DFT results

* GaIn2Mg6 (space group P-62m, #189), neutral Ga self-interstitial (Ga_i), relative to the pure elements, supercell of 27 atoms: PET-OMAD-S (machine-learned potential) energy of formation 1.43 eV
* TaCo2Ni (space group P4/mmm), neutral Ta-on-Ni antisite, 32-atom cell, from the pure elements: BEEF-vdW (remark: doubtful: it includes the strain energy of another functional's geometry) energy of formation 2.09 eV
* IrPtSi (space group F-43m, #216), neutral Pt vacancy defect (VPt), relative to the pure elements, supercell of 48 atoms: PET-OMat-S (machine-learned potential) energy of formation 2.43 eV
* InPPt4 (space group P4/mmm, #123), neutral Pt-on-In antisite defect (PtIn), relative to the pure elements, supercell of 24 atoms: PBEsol energy of formation 1.93 eV
* S3SeTe2Zn6 (space group Cm, #8), neutral Zn vacancy defect (VZn) (site 6 of 6), relative to the pure elements, supercell of 24 atoms: PBEsol (remark: doubtful: it relaxed to a cell whose proportions differ from the given one's by over 8%) energy of formation 2.37 eV
* AgPd2Y5 (space group Fmmm, #69), neutral Pd vacancy defect (VPd), relative to the pure elements, supercell of 32 atoms: optB88-vdW (remark: doubtful: it includes the strain energy of another functional's geometry) energy of formation 2.68 eV
* Ag2AuMg3 (space group P-3m1, #164), neutral Ag-on-Au antisite defect (AgAu), relative to the pure elements, supercell of 36 atoms: PBEsol energy of formation 0.78 eV
* potassium hexafluoropalladate(IV) (K2PdF6) (space group P-3m1, #164), neutral F vacancy defect (VF), relative to the pure elements, supercell of 27 atoms: SevenNet-l3i5 (machine-learned potential) energy of formation 2.26 eV
* Rh2Ti2Y (space group I4/mmm, #139), neutral Ti vacancy defect (VTi), relative to the pure elements, supercell of 25 atoms: HSE06 (remark: doubtful: it includes the strain energy of another functional's geometry) energy of formation 2.69 eV
* Nb3P4Ta (space group P1, #1), neutral P vacancy defect (VP) (site 4 of 5), relative to the pure elements, supercell of 32 atoms: r2SCAN energy of formation 4.43 eV
* NbSe6Te2W3 (space group P3m1, #156), neutral W-on-Te antisite defect (WTe) (site 2 of 2), relative to the pure elements, supercell of 36 atoms: rVV10 energy of formation 3.72 eV
* Fe2GeLa2Si (space group P4mm, #99), neutral Fe vacancy defect (VFe), relative to the pure elements, supercell of 24 atoms: PET-OMat-S (machine-learned potential) energy of formation 0.99 eV
* Co4PdZr (space group F-43m, #216), neutral Pd vacancy defect (VPd), relative to the pure elements, supercell of 24 atoms: r2SCAN+rVV10 energy of formation 2.60 eV
* As3Ga6InSb4 (space group Imm2, #44), neutral Ga vacancy defect (VGa) (site 4 of 6), relative to the pure elements, supercell of 28 atoms: LDA (remark: doubtful: it includes the strain energy of another functional's geometry) energy of formation 3.23 eV
* Ge6Ir7Ti4 (space group Im-3m, #229), neutral Ge-on-Ir antisite defect (GeIr) (6-fold site), relative to the pure elements, supercell of 34 atoms: PBEsol energy of formation 4.57 eV
* GaInSe2 (space group P-6m2, #187), neutral In-on-Se antisite defect (InSe) (site 1 of 4), relative to the pure elements, supercell of 48 atoms: r2SCAN+rVV10 energy of formation 2.99 eV
* InMnTiS3 (space group Cmcm), neutral Mn-on-Ti antisite, 36-atom cell, from the pure elements: PBEsol (remark: not the ground state) energy of formation 2.52 eV
* MnO8V3 (space group C2, #5), neutral O vacancy defect (Va_O) (site 1 of 4), relative to the pure elements, supercell of 24 atoms: PBEsol (remark: not the ground state) energy of formation 5.32 eV
* germanium(IV) oxide (GeO2) (space group I-42d, #122), neutral He in an interstitial position (He_i), 24-atom host supercell, Ge-rich regime: PET-OMat-S (machine-learned potential) energy of formation 0.26 eV
* AsGaIn5P5 (space group Pmm2, #25), neutral In vacancy defect (VIn) (site 3 of 5), relative to the pure elements, supercell of 24 atoms: BLYP (remark: doubtful: it includes the strain energy of another functional's geometry) energy of formation 3.29 eV
* FePd2O6, neutral Fe vacancy in a sheet, 36-atom cell, from the pure elements: PBEsol energy of formation 6.71 eV
* HgLi2Se4Si (space group I-42m, #121), neutral Li vacancy defect (VLi), relative to the pure elements, supercell of 32 atoms: r2SCAN energy of formation 3.36 eV
* CsRbAg2HfSe4 (space group P2), neutral Rb vacancy, 36-atom cell, from the pure elements: LDA (remark: doubtful: it includes the strain energy of another functional's geometry) energy of formation 3.07 eV
* AlAu4MgSc2 (space group R-3m, #166), neutral Mg vacancy defect (VMg), relative to the pure elements, supercell of 32 atoms: PET-MAD-S 1.6 (machine-learned potential) energy of formation 1.78 eV
* AsIn4P3 (space group P-4m2, #115), neutral In vacancy defect (VIn) (next to 4 P), relative to the pure elements, supercell of 32 atoms: LDA (remark: doubtful: it includes the strain energy of another functional's geometry) energy of formation 4.35 eV
* TaNb2N3 (space group Imm2), neutral Ta vacancy, 24-atom cell, from the pure elements: TPSS (remark: doubtful: it includes the strain energy of another functional's geometry) energy of formation 4.12 eV
* As3In7P3Sb (space group Imm2, #44), neutral In vacancy defect (VIn) (site 5 of 7), relative to the pure elements, supercell of 28 atoms: r2SCAN+D3(BJ) energy of formation 4.42 eV
* HfS2Se2Zr (space group P2/m, #10), neutral Hf vacancy defect (VHf) (next to 2 S and 4 Se), relative to the pure elements, supercell of 24 atoms: LDA (remark: doubtful: it includes the strain energy of another functional's geometry) energy of formation 7.24 eV
* NbRh7 (space group Fm-3m), neutral Nb vacancy, 32-atom cell, Nb-rich: HSE06 (remark: doubtful: it includes the strain energy of another functional's geometry) energy of formation 3.22 eV
* Mg4Pt5Sn6 (space group Cm), neutral Mg-on-Pt antisite (site 4 of 5), 45-atom cell, from the pure elements: PBEsol energy of formation 2.36 eV
* AlAs3GaIn (space group P3m1, #156), neutral Al vacancy defect (VAl), relative to the pure elements, supercell of 24 atoms: MACE-MPA-0 (machine-learned potential) energy of formation 2.83 eV
* Ge2In3Mg3Ni (space group P31m, #157), neutral Ge-on-Mg antisite defect (GeMg), relative to the pure elements, supercell of 27 atoms: r2SCAN energy of formation 1.14 eV